Computed values

compound  symmetry  case  theory  remark  result
Ge$_{2}$SiN$_{4}$  I$\bar{4}$2d, tetragonal  +1.5% uniaxial strain along [100]  MACE-MPA-0+D3(BJ) (machine-learned potential)  -  E$_{strained}$ − E$_{unstrained}$ 1.430 meV/atom; uniaxial stress σ (positive in tension) 2.835 GPa
Ge$_{5}$SiN$_{8}$  R$\bar{3}$m, rhombohedral  -3.6% uniaxial strain along [1-100]  LDA  -  E$_{strained}$ − E$_{unstrained}$ 19.48 meV/atom; uniaxial stress σ (positive in tension) -18.67 GPa
HgZnSeTe  R3m  -3% biaxial strain in the (10-10) plane, other dimensions held  Stillinger-Weber (force field)  -  E$_{strained}$ − E$_{unstrained}$ 20.88 meV/atom; mean in-plane normal stress in the tension-positive convention -4.234 GPa
ferroelectric orthorhombic ZrO$_{2}$  -  -0.5% biaxial strain in the (001) plane  rigid-ion Morse (force field)  -  E$_{strained}$ − E$_{unstrained}$ 1.114 meV/atom; mean in-plane normal stress in the tension-positive convention -3.170 GPa
Ag$_{2}$In$_{2}$SSe$_{3}$  C2, monoclinic  -2.25% uniaxial strain along [100]  LDA  -  E$_{strained}$ − E$_{unstrained}$ 1.435 meV/atom; uniaxial stress σ (positive in tension) -0.761 GPa
La2Sc2SnSi  I4mm  +1% biaxial strain in the (001) plane  MACE-MPA-0 (machine-learned potential)  -  E$_{strained}$ − E$_{unstrained}$ 1.710 meV/atom; mean in-plane normal stress in the tension-positive convention 0.990 GPa
AlInGa₂Sb₄  Pm  -0.8% biaxial strain parallel to (001)  PBE  -  E$_{strained}$ − E$_{unstrained}$ 1.233 meV/atom
Zn$_{2}$SSe  P3m1, trigonal  +1% biaxial strain in the (0001) plane  PET-OMat-S (machine-learned potential)  -  E$_{strained}$ − E$_{unstrained}$ 1.749 meV/atom; mean in-plane normal stress in the tension-positive convention 1.258 GPa
Pt$_{3}$IrGe$_{2}$Si$_{2}$  Pm, monoclinic  +3% biaxial strain in the (010) plane, other dimensions held  PET-MAD-S 1.6 (machine-learned potential)  -  E$_{strained}$ − E$_{unstrained}$ 30.24 meV/atom; mean in-plane normal stress in the tension-positive convention 9.790 GPa
Si8C7Ge  Pm  +1.5% uniaxial strain along [010]  PET-OMAD-S (machine-learned potential)  -  E$_{strained}$ − E$_{unstrained}$ 2.679 meV/atom; uniaxial stress σ (positive in tension) 4.984 GPa
CdMg$_{4}$S$_{4}$Te  R3m, rhombohedral  +1% biaxial strain in the (0001) plane  PET-OMAD-S+D3(BJ) (machine-learned potential)  -  E$_{strained}$ − E$_{unstrained}$ 1.243 meV/atom; mean in-plane normal stress in the tension-positive convention 0.826 GPa
InGaAsSb  P3m1  +1% biaxial strain in the (0001) plane  PET-MAD-S 1.6 (machine-learned potential)  -  E$_{strained}$ − E$_{unstrained}$ 1.748 meV/atom; mean in-plane normal stress in the tension-positive convention 0.954 GPa
W$_{2}$MoSi$_{6}$  C222, orthorhombic  -1% biaxial strain in the (001) plane  RPBE  -  E$_{strained}$ − E$_{unstrained}$ 3.592 meV/atom; mean in-plane normal stress in the tension-positive convention -4.256 GPa
SnSi$_{3}$  P3m1, trigonal  +1.6% uniaxial strain along [11-20]  PBEsol  doubtful: it includes the strain energy of another functional's geometry  E$_{strained}$ − E$_{unstrained}$ 0.571 meV/atom
Y$_{3}$ScCu$_{4}$  Im$\bar{3}$m, cubic  +3% biaxial strain in the (001) plane  LDA  doubtful  E$_{strained}$ − E$_{unstrained}$ 13.68 meV/atom
ZrMoN2  P-6m2  +1% biaxial strain in the (0001) plane, other dimensions held  PET-OMAD-S (machine-learned potential)  -  E$_{strained}$ − E$_{unstrained}$ 4.233 meV/atom; mean in-plane normal stress in the tension-positive convention 5.272 GPa
CdCl$_{2}$  -  free-standing 2D crystal, -0.8% biaxial strain in its plane  PBEsol  -  E$_{strained}$ − E$_{unstrained}$ 1.131 meV/atom; average in-plane stress σ$_{2D}$ (+ tensile, − compressive) -0.338 N/m
Ca3PbF8  Cmmm  -1.5% biaxial strain in the (001) plane  PBE  -  E$_{strained}$ − E$_{unstrained}$ 2.788 meV/atom; mean in-plane normal stress in the tension-positive convention -1.785 GPa
Mg$_{2}$Zn$_{4}$SSe$_{5}$  P3m1, trigonal  +1.6% biaxial strain in the (0001) plane  LDA  -  E$_{strained}$ − E$_{unstrained}$ 3.992 meV/atom; mean in-plane normal stress in the tension-positive convention 1.700 GPa
ZrSiTe  P4/nmm, tetragonal  -2% uniaxial strain along [110]  r²SCAN+rVV10  doubtful: it relaxed to a cell whose proportions differ from the given one's by over 8%  E$_{strained}$ − E$_{unstrained}$ 4.755 meV/atom; uniaxial stress σ (positive in tension) -3.541 GPa
Mo$_{4}$Se$_{7}$S  -  free-standing 2D crystal, +1% biaxial strain in its plane  CHGNet 0.3.0 (machine-learned potential)  -  E$_{strained}$ − E$_{unstrained}$ 2.542 meV/atom; average in-plane stress σ$_{2D}$ (+ tensile, − compressive) 1.190 N/m
Cd$_{3}$PSb  Pmm2, orthorhombic  +1% biaxial strain in the (001) plane  PET-OMat-S (machine-learned potential)  -  E$_{strained}$ − E$_{unstrained}$ 0.999 meV/atom; mean in-plane normal stress in the tension-positive convention 0.557 GPa
ScInN$_{2}$  R$\bar{3}$m, rhombohedral  +3% uniaxial strain along [1-100]  PET-MAD-S 1.6 (machine-learned potential)  -  E$_{strained}$ − E$_{unstrained}$ 10.25 meV/atom; uniaxial stress σ (positive in tension) 8.938 GPa
CeZrNi4  F-43m  +3% uniaxial strain along [111], other dimensions held  SevenNet-0 (machine-learned potential)  -  E$_{strained}$ − E$_{unstrained}$ 7.680 meV/atom; uniaxial stress σ (positive in tension) 5.373 GPa
GeSi$_{2}$N$_{4}$  Imma, orthorhombic  -1.6% biaxial strain in the (001) plane  SevenNet-l3i5 (machine-learned potential)  -  E$_{strained}$ − E$_{unstrained}$ 7.750 meV/atom; mean in-plane normal stress in the tension-positive convention -8.817 GPa
Mg$_{2}$Zn$_{3}$O$_{5}$  Imm2, orthorhombic  +1% biaxial strain in the (001) plane  MACE-MPA-0 (machine-learned potential)  -  E$_{strained}$ − E$_{unstrained}$ 0.806 meV/atom; mean in-plane normal stress in the tension-positive convention 1.021 GPa
GaAlP$_{2}$  P3m1, trigonal  +2.4% biaxial strain in the (11-20) plane  SevenNet-l3i5 (machine-learned potential)  -  E$_{strained}$ − E$_{unstrained}$ 11.68 meV/atom; mean in-plane normal stress in the tension-positive convention 3.667 GPa
PtNi7Ge7Si  Cm  +1.6% biaxial strain in the (001) plane  PBEsol  doubtful  E$_{strained}$ − E$_{unstrained}$ 4.104 meV/atom
InGaS$_{3}$  R$\bar{3}$, rhombohedral  -1.5% uniaxial strain along [0001]  PBE  -  E$_{strained}$ − E$_{unstrained}$ 1.489 meV/atom; uniaxial stress σ (positive in tension) -1.524 GPa
Sn$_{3}$SeTe$_{2}$  P$\bar{3}$m1, trigonal  +1.2% biaxial strain in the (0001) plane  PBE  -  E$_{strained}$ − E$_{unstrained}$ 1.897 meV/atom; mean in-plane normal stress in the tension-positive convention 0.770 GPa
TiO$_{2}$-II  -  +0.8% uniaxial strain along [001]  Buckingham (force field)  -  E$_{strained}$ − E$_{unstrained}$ 0.544 meV/atom; uniaxial stress σ (positive in tension) 2.170 GPa
TaReS2Te2  Imm2  +3% biaxial strain in the (010) plane  SevenNet-0 (machine-learned potential)  doubtful: it relaxed to a cell whose proportions differ from the given one's by over 8%  E$_{strained}$ − E$_{unstrained}$ 5.829 meV/atom; mean in-plane normal stress in the tension-positive convention 1.321 GPa